Calculated properties

| Formula | System | Method | Remark | Result |
|---|---|---|---|---|
| amorphous HfO$_{2}$ surface bearing 6.7 OH groups per nm² | reaction O-H* + Hf(MeCp)2Me(OMe) → O-Hf(MeCp)2Me* + MeOH (Hf(MeCp)2Me(OMe) = methoxo(methyl)bis(methylcyclopentadienyl)hafnium) at a full inhibitor layer of butylphosphonic acid (bound by BuPO3H2 + OH* → PC4H10O3* + H2O; 3.3 per nm²), less one molecule per cell,, 1.19 nm² of surface per supercell | ωB97M-V//r2SCAN+rVV10 | not checked against measurements; a product has no bond to the surface, and might desorb; one patch of a glass that a learned potential made | ΔE$_{rxn}$ (separated reactants → adsorbed products) -0.59 eV; overall reaction energy, separated reactants to separated products 0.07 eV |
| clean Ru(0001) | reaction MoCl5 → MoCl5* (between the inhibitors) at a full inhibitor layer of butanethiol (bound by BuSH → C4H9S* + ½ H2; 5.7 per nm²), less one molecule per cell,, 1.57 nm² of surface per supercell | rev-vdW-DF2//r2SCAN+rVV10 | not checked against measurements; the inhibitors move aside, over an unknown barrier | ΔE$_{rxn}$ (separated reactants → adsorbed products) -2.94 eV |
| *AlH$_{2}$(CH$_{3}$) → *AlH$_{2}$ + *CH$_{3}$ on the Al-terminated (110) facet of Al$_{3}$Ta | - | RPBE//rev-vdW-DF2 | this method puts whole depositions too far uphill | energy of reaction with all species adsorbed separately 0.79 eV |
| conversion of adsorbed Al(CH$_{3}$)$_{2}$ClF and adsorbed RhF$_{5}$ into adsorbed Rh(CH$_{3}$)F$_{5}$ and adsorbed Al(CH$_{3}$)ClF on Al/Rh-terminated RhAl(110) | - | r2SCAN+rVV10//rev-vdW-DF2 | this method puts whole depositions too far uphill | energy of reaction with all species adsorbed separately 0.96 eV |
| clean Mo(110) | reaction acetone → C3H5O* + H* (by C-H scission), 1.12 nm² of surface per supercell | RPBE//r2SCAN+rVV10 | not checked against measurements | ΔE$_{rxn}$ (separated reactants → adsorbed products, surface annealed) -1.11 eV |
| amorphous Ta$_{2}$O$_{5}$ surface bearing 4.7 OH groups per nm² | reaction [C6H5N]H* + Hf(NMe2)4 → [C6H5N]Hf(NMe2)3* + HNMe2 (Hf(NMe2)4 = tetrakis(dimethylamido)hafnium) at a full inhibitor layer of aniline (bound by aniline + OH* → C6H6N* + H2O; 3.9 per nm²), less one molecule per cell,, 1.27 nm² of surface per supercell | r2SCAN+rVV10 | not checked against measurements; one patch of a glass that a learned potential made; the slab has a lower form | ΔE$_{rxn}$ (separated reactants → adsorbed products) -0.59 eV; overall reaction energy, separated reactants to separated products -0.27 eV |
| the reaction Mo(N(CH3)2)2* + H* → Mo(N(CH3)2)* + HN(CH3)2* on Si-terminated Mo3Si(110) | - | optB88-vdW//rev-vdW-DF2 | this method puts whole depositions too far uphill | energy of reaction with all species adsorbed separately 0.06 eV |
| dissociation of adsorbed cyclo[CH$_{2}$CHCHCHCH$_{2}$CHCHCH] into cyclo[CCHCH$_{2}$CHCHCHCH$_{2}$CH]* and H* on Rh(111) | - | RPBE//rev-vdW-DF2 | not checked against measurements | energy of reaction with all species adsorbed separately 0.11 eV |
| otherwise clean pseudomorphic Si$_{0.25}$Ge$_{0.75}$(001)-2×1 on Si (−3.0% in-plane strain) | reaction Cl* + H* → HCl(g) (recombinative desorption) at the two atoms of one dimer (Si-Cl and Si-H), slab model with a 2.36 nm² lateral cell | rev-vdW-DF2//r2SCAN+rVV10 | not checked against measurements; one random arrangement of the alloy | ΔE to the non-interacting products (reaction energy) 2.52 eV; ΔE$_{r}$ to the adsorbed product state, prior to desorption 2.14 eV; energy needed to release the adsorbed product into the gas phase 0.38 eV |
| reaction AlCpCl2* → AlCl2* + (Cp)* on Al/Ir-terminated IrAl(110) | - | r2SCAN+rVV10//rev-vdW-DF2 | this method puts whole depositions too far uphill | energy of reaction with all species adsorbed separately 0.32 eV |
| surface reaction CCCHCHO(ads) + O(ads) → CCCHCO(ads) + OH(ads) on Cu(111) | - | r2SCAN+rVV10//rev-vdW-DF2 | not checked against measurements | energy of reaction with all species adsorbed separately 0.21 eV |
| CHNC(CH3)NC(ads) → CNC(CH3)NC(ads) + H(ads) on the Ni(111) surface | - | RPBE//rev-vdW-DF2 | not checked against measurements | energy of reaction with all species adsorbed separately -0.85 eV |